| Compound | Case | Method | Remark | ΔE_des of the etch product [eV] |
|---|---|---|---|---|
| α-AlF3(01-12) + 1 AlF3 | reaction Al(NH2)3* → Al(NH2)3(g) at the added Al atom (originally bonded to 5 F), 1.92 nm² slab cell | r²SCAN+rVV10 | not checked against measurements | 5.08 |